AuCu2SiS4 (I-42m), (100) surface, 10.7 Å film by r2SCAN+SOC (remark: doubtful: it includes the strain energy of another functional's geometry) -> surface energy 0.51 J/m2
Hf2TiNbN4 (R3m), (11-20) surface, 6.2 Å film by DFT-r2SCAN -> work function 3.32 eV